Calculated properties

Compound & Symmetry & Case & Theory & Remark & Surface energy σ [J m⁻²] & measured \\
\hline
(11$\bar{2}$0)-oriented ordered Hf$_{0.5}$Ti$_{0.5}$N surface & P$\bar{6}$m2 & 9.2 Å film & PBE & - & 2.5 & - \\
(100)-oriented ordered Hf$_{0.5}$Ti$_{0.5}$O$_{2}$ surface & C2/m & 10.3 Å film & PBE & - & 0.9 & - \\
(001)-oriented tetragonal tungsten disilicide surface & - & 11.7 Å film & PBE & doubtful: it includes the strain energy of another functional's geometry & 2.5 & - \\
Co4Pd & Immm & (010) surface, 5.3 Å film & MACE-MPA-0 (machine-learned potential) & - & 2.3 & - \\
NiCu & Pm-3m & (110) surface, 7.9 Å film & LDA & doubtful: it includes the strain energy of another functional's geometry & 2.3 & - \\
β-Sn & I41/amd & (001) surface, 4.0 Å film & LDA & doubtful: it includes the strain energy of another functional's geometry & 0.7 & Sn (I41/amd): mean surface energy 0.685 J/m² (solid-vapour, at the melting point) \\
TiAl4 & R-3m & (11-20) surface, 4.4 Å film & PBE & - & 1.2 & - \\
(010)-oriented C54 titanium disilicide surface & - & 4.1 Å film & LDA & - & 2.3 & - \\